Calculated properties

Ti$_2$AlC [P6$_3$/mmc], MAX-phase structure, in shear on (0001) along [1-100], other stresses relaxed
functional: RPBE
true shear stress at a shear strain of 1.4%: 1.48 GPa
true shear stress at a shear strain of 3.5%: 3.62 GPa
true shear stress at a shear strain of 7%: 6.69 GPa
true shear stress at a shear strain of 8.8%: 7.80 GPa
true shear stress at a shear strain of 10.5%: 8.52 GPa
true shear stress at a shear strain of 11.4%: 8.63 GPa